Simulation summary

Compound	Symmetry	Method	Result
Cs3Ta2S11	P2_1/c, No. 14	r2SCAN+rVV10	electron DOS effective mass 7.7 m0; effective density of states at the conduction band edge at 300 K 5.4e+20 per cm³; energy offset of the second conduction band from the first 0.00 eV; effective mass of holes 8.5 m0; hole DOS mass m_dh 5.0 m0; valence-band effective DOS at 300 K 2.8e+20 per cm³
Sr3SbBr3	Pm-3m	r2SCAN+rVV10	average electron effective mass 0.49 m0
SrCu6P2	P4/mmm, No. 123	DFT-r2SCAN	shear elastic modulus 34.6 GPa; Young's modulus 91.1 GPa; Poisson coefficient 0.32; density 6.48 g/cm^3; hydrostatic bulk modulus 83.2 GPa; A^U 2.5
C16H14N4O2	P-1, No. 2	r2SCAN+rVV10	closest H–O contact distance 1.01 angstrom; closest C–H contact distance 1.08 angstrom; minimum N–N interatomic distance 1.25 angstrom; closest C–N contact distance 1.34 angstrom; closest C–O contact distance 1.35 angstrom; minimum C–C interatomic distance 1.38 angstrom